Computed values

| Formula | System | Functional | Remark | Result |
|---|---|---|---|---|
| nonpolar o-phase (Pbcn) HfO<sub>2</sub> (111) film with 3 layers of metal ions and vacuum on both sides | indexing cell: 4.9 × 5.7 × 5.2 Å, adsorbates: none | r2SCAN+rVV10 | not checked against measurements; it may have no barrier to the lower form; only metastable; the k-mesh can miss a band edge | E<sub>ea</sub> relative to the bulk conduction-band edge (mean of both sides) 2.46 eV |
| a 3-atom Pt cluster on bare Ge(100), with buckled dimers (p(2×2)) | lowest form found, including any reaction with the surface | r2SCAN+rVV10 | an atom lies within the surface; it reacts with the surface, and a lower structure may well be missing | shortest Pt-Pt bond length in the cluster 2.75 Å; distance to the nearest surface Ge atom 2.33 Å; cluster charge by Bader (QTAIM) partitioning -2.23 e; cluster net spin magnetic moment from Hirshfeld analysis 0.1 μ_B; cluster–substrate binding energy excluding the relaxation of the detached cluster (positive = bound) 13.35 eV |
| amorphous InGaZnO<sub>4</sub> quenched at 3 K/ps | O atom (bonded to 1 In and 2 Ga; to 1 In, 2 Ga and 1 Zn without the defect; 3.37 Å from the defect) at interstitial H (charge -1; as H on metal; nearest metals Zn at 1.7 Å, In at 1.8 Å, In at 2.8 Å, Ga at 3.3 Å and Zn at 3.5 Å) | DFT-r2SCAN | such values missed their lab check; a learned potential made the glass; usually not the lowest form at this charge | electric quadrupole coupling constant C_Q of the O-17 nucleus 5.87 MHz; electric-field-gradient (EFG) asymmetry η 0.39 |
| yttrium aluminum garnet (YAG) | Mg interstitial | DD-RSH-CAM | a lower state may be missing; a further charge may be stable; this method missed its lab check | maximum stable charge state 2 e; lowest charge state that is stable 0.00 e |
| ZrO<sub>2</sub>:Zn (Pca2₁, 6.25% cation-site substitution, 3.12% of O sites vacant for charge balance) | fully relaxed (zero stress), one Zr<sub>30</sub>Zn<sub>2</sub>O<sub>62</sub> SQS realization, single ferroelectric domain, Voigt axes 1 ∥ long lattice vector and 3 ∥ P counted from fluorite | r2SCAN+rVV10 | not checked against measurements | elastic tensor component C<sub>44</sub> 67 GPa; elastic tensor component C<sub>55</sub> 68 GPa; elastic tensor component C<sub>66</sub> 88 GPa |
| bond scission in SiBrI<sub>2</sub>* yielding SiI<sub>2</sub>* + Br* on hexagonal MoSi<sub>2</sub>(10-11) terminated by Si atoms | - | rev-vdW-DF2 | not checked against measurements; the surface itself rearranges | Δ<sub>r</sub>E for separately adsorbed species -0.83 eV |
| NH<sub>3</sub> adsorbate layer on the mixed Si–Ti termination of C54 TiSi<sub>2</sub>(131) (axis convention a < b < c) | surface cell area 1.11 nm² | optB88-vdW//rev-vdW-DF2 | not checked against measurements; at best metastable in rev-vdW-DF2; a forced packing, past saturation | integral adsorption energy per adsorbate at 7.2 nm⁻² (negative if bound) -0.56 eV |
| oxidative attack of HO<sub>2</sub>⁻ on the Si–Si bond of the SiF<sub>3</sub>–Si(SiH<sub>3</sub>)<sub>3</sub> cluster model of Si in water | 1 M etchant, +3 explicit H2O, multi-step oxidation | ωB97M-V/SMD//B3LYP-D4 | this method missed its lab check | in vacuo electronic energy contribution to the free energy of activation at 25 °C 8.8 kJ mol⁻¹; continuum solvation component of the Gibbs free energy barrier at 25 °C 36.6 kJ mol⁻¹; zero-point energy contribution to the Gibbs free energy of activation at 25 °C -7.3 kJ mol⁻¹; thermal enthalpy contribution to ΔG‡ at 25 °C 1.1 kJ mol⁻¹; −TΔS‡ at 25 °C -3.4 kJ mol⁻¹ |